* loss of one F atom from adsorbed Al(CH3)F to the Ru(0001) surface, leaving Al(CH3)* and F*: rev-vdW-DF2 (remark: this method missed its lab check) activation energy (Ea) relative to the adsorbed reactant state 1.05 eV
* AlBr(a) → Al(a) + Br(a) dissociation step on the Mo(110) facet: optB88-vdW//rev-vdW-DF2 (remark: the same calculation in rev-vdW-DF2 missed its lab check; an earlier saddle may be higher; the saddle is mainly another motion than the bond's breaking) activation energy (Ea) relative to the adsorbed reactant state 0.08 eV, transition-state energy referenced to the vapour-phase reactant -2.61 eV